DFT results

tetragonal Zr3RuLi2 [P4/mmm] by PET-OMAD-S (machine-learned potential) → elastic constant C44 42.27 GPa, Poisson's ratio (Hill average) 0.335, longitudinal speed of sound in a polycrystal 4.416 km/s, transverse speed of sound in a polycrystal 2.198 km/s, elastic Debye temperature 281.9 K
RbKS [Pnma], (010) surface, 9.9 Å film by N12-SX → ionization energy 3.44 eV
trigonal Zr2TiMo3N6 [P312], phosphorus dopant on a nitrogen site, 1 in 18 by r²SCAN (remark: doubtful: the cells may differ in a second way, such as a distortion that only some of them made, so their differences needn't come from the stated change) → density of states within about 0.4 eV of the Fermi level 0.302 states/eV per atom
copper cobaltite spinel, neutral oxygen vacancy, 28-atom cell, from the pure elements by PBEsol (remark: doubtful) → formation energy 3.23 eV